compound, symmetry, theory, electron density of states mass [m_e], effective density of conduction states at 300 K [per cm³], distance to the next conduction band [eV], hole mass [m_e], hole density of states mass [m_e], effective density of valence states at 300 K [per cm³]
CsRbPb₂As₂, "P3m1, No. 156", r2SCAN+rVV10, 0.36, 5.3e+18, 0.21, 0.46, 1.5, 4.5e+19